| Formula | Symmetry | Functional | V/N [Å³/atom] |
|---|---|---|---|
| ClCs2N3 | P4/mbm | r²SCAN | 26.2 |
| HfTaSe4 | P-1 | r2SCAN+rVV10 | 23.6 |